DFT results

1T-TiS2, -1% uniaxial strain along [11-20] by AM05 => density of states within about 0.2 eV of the Fermi level 0.171 states/eV per atom, mean Fermi velocity 2.859 10⁵ m/s